DFT results

Y3As2P in Fddd by DFT-r2SCAN → band center ε_3p − E_F of occupied P states -2.35 eV
La2GaSb in Cmcm by r2SCAN+rVV10 → band center ε_4p − E_F of occupied Ga states -1.21 eV, number of electrons in occupied 5s states per Sb atom 1.5, band center ε_5s − E_F of occupied Sb states -8.88 eV, number of electrons in occupied 5p states per Sb atom 3.7, band center ε_5p − E_F of occupied Sb states -2.10 eV
CuGeSe3 in C2/m by r2SCAN+rVV10 → band center ε_4p − E_F of occupied Se states -3.21 eV
DyCuAs2 in P4/nmm by DFT-r2SCAN → band center ε_4p − E_F of occupied As states -3.29 eV
Ag8BiTe6 in R-3 by r2SCAN+rVV10 → band center ε_5s − E_F of occupied Te states -10.92 eV, number of electrons in occupied 5p states per Te atom 4.5, band center ε_5p − E_F of occupied Te states -2.39 eV
SrCuSn2Se4 in Cmcm by r2SCAN+rVV10 → band center ε_4p − E_F of occupied Se states -3.03 eV
Ag2BiCl6 in P4_2/mnm by r2SCAN+rVV10 → band center ε_3p − E_F of occupied Cl states -2.63 eV
HT-YbPdSb by DFT-r2SCAN → band center ε_5s − E_F of occupied Sb states -9.97 eV, number of electrons in occupied 5p states per Sb atom 3.5, band center ε_5p − E_F of occupied Sb states -3.19 eV
Th4GeAsTe2 in P2/m by r2SCAN+rVV10 → band center ε_4p − E_F of occupied Ge states -2.30 eV, number of electrons in occupied 4s states per As atom 1.4, band center ε_4s − E_F of occupied As states -11.26 eV, number of electrons in occupied 4p states per As atom 3.5, band center ε_4p − E_F of occupied As states -3.50 eV, number of electrons in occupied 5s states per Te atom 1.6
Ca2LaSb2 in P-3m1 by r2SCAN+rVV10 → band center ε_5p − E_F of occupied Sb states -2.69 eV
In2Sn2Bi3 in Cmmm by r2SCAN+rVV10 → band center ε_5p − E_F of occupied Sn states -2.97 eV, number of electrons in occupied 6s states per Bi atom 1.8, band center ε_6s − E_F of occupied Bi states -10.78 eV, number of electrons in occupied 6p states per Bi atom 3.1, band center ε_6p − E_F of occupied Bi states -2.71 eV
Sc4Hf2C3S3 in C2/c by DFT-r2SCAN → band center ε_3p − E_F of occupied S states -4.75 eV
In4As3S in I-42m by r2SCAN+rVV10 → band center ε_4p − E_F of occupied As states -4.08 eV, number of electrons in occupied 3p states per S atom 4.6, band center ε_3p − E_F of occupied S states -5.16 eV
TlBi2 in P6/mmm by r2SCAN+rVV10 → band center ε_6p − E_F of occupied Bi states -2.75 eV
Li4MnU3Se8 in R-3m by DFT-r2SCAN → band center ε_4p − E_F of occupied Se states -3.41 eV
La4Bi2AsP in P2/m by r2SCAN+rVV10 → band center ε_6p − E_F of occupied Bi states -1.47 eV, number of electrons in occupied 4s states per As atom 1.5, band center ε_4s − E_F of occupied As states -9.92 eV, number of electrons in occupied 4p states per As atom 3.9, band center ε_4p − E_F of occupied As states -2.01 eV, number of electrons in occupied 3p states per P atom 3.9